Computed values

Y₂Bi₄O₉ in C2/m, monoclinic by MACE-MPA-0 (machine-learned potential) → heat of formation -2.12 eV atom⁻¹
SrLaZn2Si2 in C2/c by PET-OMat-S (machine-learned potential) → heat of formation -0.53 eV atom⁻¹
BaLaTi₂O₆ in P4/mmm, tetragonal by rSCAN (remark: doubtful: it includes the strain energy of another functional's geometry) → heat of formation -3.56 eV atom⁻¹
Mg2ZnCdSeTe3 in Pm by rSCAN (remark: doubtful: it includes the strain energy of another functional's geometry) → heat of formation -0.86 eV atom⁻¹